Simulation summary

With r²SCAN, we obtain for B diffusion along the Σ11 (113)[1-10] symmetric tilt grain boundary in bcc Mo (remark: this method missed its lab check) a solute segregation energy from the preferred site in bulk molybdenum (negative for binding) of -3.75 eV.